{"compound": "GaAl7O12", "space_group": "R-3, No. 148", "system": "point defect Mg_Ga", "method": "the study of a defect in DD-RSH-CAM (with r2SCAN's lattice and size correction)", "donor level below the CBM (DD-RSH-CAM) [eV]": 7.82, "DD-RSH-CAM acceptor ionisation energy of the defect, measured from the valence band edge [eV]": 2.13, "deepest defect level from the nearest band edge (DD-RSH-CAM) [eV]": 2.13}